First-principles data

[DFT-r2SCAN] WMoVC3 (#174): electronic DOS in a window of about ±0.2 eV centered on the Fermi energy = 0.464 states/eV per atom
[DFT (LDA)] hcp Ba (P63/mmc), started as Cmcm: theoretical band gap = 0.00 eV; vs experimental value: Ba (phase not stated): band gap = 0 eV (metallic, no gap)
[DFT-HSE06] Au2Ag8InSb (#12), under 10 GPa pressure: theoretical band gap = 0.00 eV
[PET-OMat-S (machine-learned potential)] HfScTa2Ga2 (#74): atomic volume = 19.3 Å^3/atom